M06-SX run on Br6F3Lu2Y [No. 12] (remark: doubtful: it includes the strain energy of another functional's geometry) finished: mixing enthalpy with respect to Immm YFBr2 and Immm LuFBr2 = 0.196 meV per atom